SevenNet-0 (machine-learned potential) predicts that Lu2Sc2Cu4O4Se3S (space group I4mm) (remark: doubtful: the cell and its end members may not have kept one structure) has an energy of mixing from LuScCu2O2Se2 and LuScCu2O2S2 in the P4mm structure of 2.144 meV/atom.
SCAN+rVV10 gives a Pb-on-Ga substitution in cubic Ca₃GaO (space group No. 221) (1-in-7 replacement) a density of states within about 0.4 eV of the Fermi level of 0.501 states/eV per atom.
HSE06 hybrid DFT predicts that tetragonal ordered Ba₀.₅Ca₀.₅Au (space group No. 123) has a density of states within about 0.4 eV of the Fermi level of 0.576 states/eV per atom.
DFT (PBEsol) predicts that Ti4PdS8 (space group I-4m2) (remark: without LO-TO splitting) has a top optical phonon of 434 cm⁻¹.
r²SCAN+SOC predicts that a neutral N vacancy (site 2 of 4) in monoclinic Zr₈N₇ (space group No. 12) (30-atom supercell, Zr-rich conditions) (remark: doubtful: it includes the strain energy of another functional's geometry) has a defect formation energy of -0.24 eV.
HSE03 gives phi-AgIn₂ (space group No. 140) (remark: doubtful) a density of states within about 0.4 eV of the Fermi level of 0.331 states/eV per atom.
r2SCAN meta-GGA predicts that triclinic MgGa₂Se₂Te₂ (space group No. 1) has a volume of 29.1 Å³ per atom.
HSE06 hybrid DFT gives the (110) surface of Pt5Ag (space group P4/mmm) (3.9 Å film) (remark: doubtful: it includes the strain energy of another functional's geometry) a surface energy of 1.85 J/m².